Calculated properties

PBEsol on r2SCAN+rVV10 geometries run on slab model of the orthorhombic Pbcn HfO₂ (111) surface (free-standing, 5 cation layers), indexed with a = 4.9 Å, b = 5.7 Å, c = 5.2 Å, coverage of 1 HF per 48 Å² on each surface (remark: not checked against measurements; sensitive to the arrangement of H) finished: magnitude of the difference between its faces' vacuum levels = 0.00 eV
r2SCAN+rVV10 run on m-ZrO₂ (100) slab in vacuum (P21/c, 6 cation layers), NH₃ adsorbed on both faces, 2 per 28 Å² on each (remark: not checked against measurements; sensitive to the arrangement of H) finished: magnitude of the difference between its faces' vacuum levels = 0.00 eV, change in ionisation energy from the bare film (from the bulk band edge, mean of both faces) = -3.29 eV
r2SCAN+rVV10 run on a free-standing (100) film of 6 cation layers cut from antipolar orthorhombic (Pbca) Hf0.5Zr0.5O2, indexed on a 10.0 × 5.2 × 5.1 Å cell, Hf and Zr in alternate planes, with 4 H2O taken up on each face per 27 Å² cell (remark: not checked against measurements; some molecules are loosely bound and turn easily; sensitive to the arrangement of H) finished: magnitude of the difference between its faces' vacuum levels = 0.01 eV, change in ionisation energy from the bare film (from the bulk band edge, mean of both faces) = 0.10 eV